Calculated properties

[rev-vdW-DF2] single Nb atom adsorbed on monolayer MoTe2, unreacted on the surface (remark: the same calculation in r2SCAN+rVV10 missed its lab check; rests on an intact structure that is metastable against reacting with the surface; the program warned about an electronic state): binding energy against the free atom (positive if bound) = 2.39 eV
[HSE06+D3(BJ)//r²SCAN+rVV10] single Bi adatom on bare rutile TiO2(110), unreacted on the surface (remark: the same calculation in r2SCAN+rVV10 missed its lab check; depends on the slab's thickness): binding energy against the free atom (positive if bound) = 1.17 eV